r2SCAN ΔSCF on r2SCAN+rVV10 geometries predicts that a B atom (bonded to 3 Cl, and to O of the surface) of intact adsorbed BCl3 on AlN(10-10), with one OH on each top Al and one H on each top N (coverage 1.08 per nm²) (remark: not checked against measurements; the surface is metastable, as it has a lower form; a bond of the surface opens) has a ΔBE(B 1s) vs. gas-phase BCl₃ (reference B bonded to 3 Cl) of -2.93 eV, a B 1s initial-state shift vs. B bound to 3 Cl in BCl₃(g) of -1.78 eV and a B 1s BE shift due to final-state effects, referenced to B with 3 bonded Cl neighbors in BCl₃ vapor of -1.15 eV. LC-ωPBE-D3(BJ)/SMD//B3LYP-D4 gives the aqueous reaction Al(OH)₂(H₂O)-OSi(OH)₃ + HF (Al–O cleavage, Al silicate cluster model) (with 3 extra explicit water molecules and 1 M etchant, route where the new group first attaches to the metal) (remark: this method missed its lab check; includes the metal's uptake of water; the metal may hold too few waters; forms with a further bridge, which can be much lower, were left out) a Gibbs free energy of the reactant complex relative to the separated reactants at 25 °C of -15.3 kJ mol⁻¹ and a ΔG of TS2 vs. separated reactants (H transfer, 25 °C) of -18.6 kJ mol⁻¹. DFT-r2SCAN predicts that a freestanding nanowire (growth direction [0001], diameter 0.63 nm) of Pd₂Al₃ (P3̄m1, trigonal) (wire stoichiometry Al₆Pd₄, 10 atoms in the 1D unit cell) has an average change in bond distances from the unrelaxed bulk cut to the optimized geometry of -2.0 % and a maximum internuclear distance across the wire of 4.7 Å. RPBE predicts that Ga at the Cu/TiN coincidence phase boundary with (111) planes facing each other and Ti-terminated TiN (one impurity atom per 0.66 nm², near-coincidence match of 4:3 surface cells, in-plane rotation 30°, misfit accommodated by straining TiN -2.4% and -2.4%) (remark: the same calculation in r2SCAN missed its lab check; an idealized interface, with no sites tried inside the TiN; the conductor would break within itself first) has a solute-induced change in the work of separation per solute atom in the Rice-Wang model, solute on the TiN side after fracture (negative = embrittling) of 0.13 eV.